* BaHBr2 [P2/m], neutral Br vacancy (14-fold site), relative to the pure elements, supercell of 32 atoms: DFT-HSE06 (remark: doubtful: it includes the strain energy of another functional's geometry) formation enthalpy 4.16 eV